DFT results

Calculations on one H2O molecule in bond-switching model of amorphous SiO₂ at normal density (at one cell's bottleneck, in a ring of 7 Si and 7 O atoms, centred 2.37 Å from the nearest atom of the undisturbed glass, closest contact H to O 1.72 Å) with transition-state theory on r²SCAN+rVV10 (remark: not checked against measurements; the glass is a bond-switching model; may hold only below about 10^4 Pa; uncertain by an order of magnitude or more; a real film may be far more permeable) yield a log₁₀ gas permeability in mol·m/(m²·s·Pa), that cell, dilute limit, 25 °C of -18.3.

With transition-state theory on PBE0-D3(BJ) on r²SCAN+rVV10 geometries, we obtain for one Ne atom in organosilicate glass (SiCOH) with two methyl groups to three Si (modelled as Si27C18O45H54) (remark: not checked against measurements; the glass is a bond-switching model; uncertain by an order of magnitude or more; a real film may be far more permeable; in some cells a lower path may be missing, or the top is approximate, as no saddle converged) a common logarithm of the infinite-dilution permeability in mol m⁻¹ s⁻¹ Pa⁻¹ at T = 25 °C (median of 5 supercells) of -14.5, a common logarithm of the infinite-dilution permeability in mol m⁻¹ s⁻¹ Pa⁻¹ at T = 200 °C (median of 5 supercells) of -13.9 and a common logarithm of the infinite-dilution permeability in mol m⁻¹ s⁻¹ Pa⁻¹ at T = 400 °C (median of 5 supercells) of -13.6.

With transition-state theory on r²SCAN on r²SCAN+rVV10 geometries, we obtain for one triplet O2 molecule in a-HfSiO₄ (remark: not checked against measurements; a learned potential made the glass; the search can miss sites where the gas takes an electron or reacts; uncertain by an order of magnitude or more; a real film may be far more permeable; in some cells the energy may include a settling of the glass) a common logarithm of the infinite-dilution permeability in mol m⁻¹ s⁻¹ Pa⁻¹ at T = 25 °C (median of 5 supercells) of -43.2, a common logarithm of the infinite-dilution permeability in mol m⁻¹ s⁻¹ Pa⁻¹ at T = 200 °C (median of 5 supercells) of -32.9, a common logarithm of the infinite-dilution permeability in mol m⁻¹ s⁻¹ Pa⁻¹ at T = 400 °C (median of 5 supercells) of -27.7 and a common logarithm of the infinite-dilution permeability in mol m⁻¹ s⁻¹ Pa⁻¹ at T = 900 °C (median of 5 supercells) of -22.3.

With transition-state theory on r²SCAN on r²SCAN+rVV10 geometries, we obtain for one He atom in amorphous Al2SiO5 (remark: not checked against measurements; a learned potential made the glass; uncertain by an order of magnitude or more; a real film may be far more permeable) a common logarithm of the infinite-dilution permeability in mol m⁻¹ s⁻¹ Pa⁻¹ at T = 25 °C (median of 5 supercells) of -30.7, a common logarithm of the infinite-dilution permeability in mol m⁻¹ s⁻¹ Pa⁻¹ at T = 200 °C (median of 5 supercells) of -24.3, a common logarithm of the infinite-dilution permeability in mol m⁻¹ s⁻¹ Pa⁻¹ at T = 400 °C (median of 5 supercells) of -21.1 and a common logarithm of the infinite-dilution permeability in mol m⁻¹ s⁻¹ Pa⁻¹ at T = 900 °C (median of 5 supercells) of -17.8.

With transition-state theory on r²SCAN+rVV10, we obtain for one NO molecule in hydrogenated amorphous silicon nitride (SiN:H) with 20% H (modelled as Si44N62H26) (at one cell's bottleneck, in a ring of 9 Si and 9 N atoms, centred 1.69 Å from the nearest atom of the undisturbed glass, closest contact O to H 1.93 Å) (remark: not checked against measurements; the glass is a bond-switching model; the search can miss sites where the gas takes an electron or reacts; for the intact gas, which may also react with the glass; uncertain by an order of magnitude or more; a real film may be far more permeable) a log₁₀ gas permeability in mol·m/(m²·s·Pa), that cell, dilute limit, 25 °C of -25.5, a log₁₀ gas permeability in mol·m/(m²·s·Pa), that cell, dilute limit, 200 °C of -21.9 and a log₁₀ gas permeability in mol·m/(m²·s·Pa), that cell, dilute limit, 400 °C of -20.1.

Calculations on one H2O molecule in Si₃₂P₄O₇₄ supercell representing PSG with Si/P = 8 (at one cell's bottleneck, in a ring of 8 Si and 8 O atoms, centred 1.46 Å from the nearest atom of the undisturbed glass, closest contact H to O 1.56 Å) with transition-state theory on r²SCAN+rVV10 (remark: not checked against measurements; the glass is a bond-switching model; may hold only below about 10^4 Pa; a lower path may be missing; uncertain by an order of magnitude or more; a real film may be far more permeable) yield a log₁₀ gas permeability in mol·m/(m²·s·Pa), that cell, dilute limit, 25 °C of -20.0.

With transition-state theory on r²SCAN+rVV10, we obtain for one HCl molecule in amorphous SiCN:H with a hydrogen content of 21 at.% (simulation cell Si₄₆N₃₂C₂₆H₂₈) (at one cell's bottleneck, in a ring of 11 Si, 5 C and 6 N atoms, centred 1.77 Å from the nearest atom of the undisturbed glass, closest contact H to H 1.42 Å) (remark: not checked against measurements; the glass is a bond-switching model; may hold only below about 10^2 Pa; for the intact gas, which may also react with the glass; uncertain by an order of magnitude or more; a real film may be far more permeable) a log₁₀ gas permeability in mol·m/(m²·s·Pa), that cell, dilute limit, 25 °C of -30.0.

With transition-state theory on r²SCAN+rVV10, we obtain for one Xe atom in a-SiOC (9 at.% C, H-free, Si₄₂C₁₀O₆₄ supercell) (remark: not checked against measurements; the glass is a bond-switching model; uncertain by an order of magnitude or more; a real film may be far more permeable; in some cells the top is approximate, as no saddle converged) a common logarithm of the infinite-dilution permeability in mol m⁻¹ s⁻¹ Pa⁻¹ at T = 200 °C (median of 5 supercells) of -36.5, a common logarithm of the infinite-dilution permeability in mol m⁻¹ s⁻¹ Pa⁻¹ at T = 400 °C (median of 5 supercells) of -29.9 and a common logarithm of the infinite-dilution permeability in mol m⁻¹ s⁻¹ Pa⁻¹ at T = 900 °C (median of 5 supercells) of -23.2.